Simulation summary

Calculations on Al4 Ir3 Os1(211) (#229) with r²SCAN yield a surface energy of 2.89 J/m².

With Ziman's formula (on r2SCAN's electron-phonon coupling, with PBEsol's spin-orbit correction), we obtain for B2 Mo2 Ta5 W2 (#65) (spin-orbit: if heavy) a relative increase in electron-phonon resistivity with temperature at room temperature in r²SCAN (spin-orbit correction included, if any) of 0.378 % per K.

With r2SCAN+rVV10, we obtain for SnGeTe2 (R3m) a shear modulus of 18 GPa and an elastic modulus of 43 GPa.

Calculations on Cd2Sn3O8 (C2/m) with r²SCAN yield a heat of formation of -1.66 eV per atom.

Calculations on LiPtTe2 (P-3m1) with r2SCAN+rVV10 yield a bulk modulus B_0 of 47 GPa.

Calculations on Ag1 Bi1 S2 (#15) (temperature: 300) with Boltzmann equation in PET-MAD, on a structure that the potential relaxed and DFT didn't yield a mean relative phonon linewidth at room temperature (BTE, machine-learning potential) of 9.20 %.

With Boltzmann equation in r2SCAN, we obtain for As2 Sn1 (#62) (temperature: 300) an average lattice thermal conductivity at room temperature from the Boltzmann transport equation with r2SCAN of 8.32 W/m·K, a lowest directional κ_L at room temperature (r2SCAN) of 2.85 W/m·K, a ratio of the largest to the smallest principal lattice thermal conductivity at room temperature calculated with r2SCAN of 6.3, a mean fractional phonon linewidth ⟨Γ/ω⟩ at room temperature from r²SCAN of 0.5 % and a r2SCAN BTE coherent share of κ_lat at room temperature of 0.68 %.

Calculations on TiW3N4 (Pm-3m) with G0W0 from r2SCAN yield a G0W0 electron lifetime at 2 eV of 3.3 fs, an inelastic mean free path of electrons at 2 eV from one-shot GW of 1.2 nm, an inelastic mean free path of electrons at 5 eV from one-shot GW of 0.7 nm, a hot-hole lifetime at 2 eV (G0W0) of 4.0 fs and a hole λ_inel (2 eV, G₀W₀) of 3.6 nm.